Simulation summary

A surface O atom (bonded to Si, and to Mg of the adsorbate; 0.4 Å below the adsorbate-free surface's top heavy atom) beside the adsorbed product of the step Mg-O-H* + HfCl4 → Mg-O-HfCl3* + HCl (earlier: MgCp2 binds at O-H and loses Cp as CpH, then H2O replaces the grafted group's Cp with OH, releasing CpH) on α-cristobalite SiO2(101) surface with 4.9 single silanol groups per nm² (adsorption density 0.61 nm⁻²) was studied in r²SCAN on r²SCAN+rVV10 geometries (remark: the product may have lower forms), where its ground-state partial charge on O from Bader analysis equals -1.60 e and its Bader atomic charge q(O) in the core-hole final state, hole charge counted equals -0.86 e.

A surface O atom (bonded to H and 2 Hf; 0.2 Å above the adsorbate-free surface's top heavy atom) beside reacted H2O (split into OH (on Hf) and H (on O)) on pristine (001) facet of m-HfO2 (adsorption density 0.95 nm⁻²) was studied in r²SCAN on r²SCAN+rVV10 geometries (remark: the surface is metastable, as it has a lower form; other products may be lower), where its ground-state partial charge on O from Bader analysis equals -1.33 e and its Bader atomic charge q(O) in the core-hole final state, hole charge counted equals -0.85 e.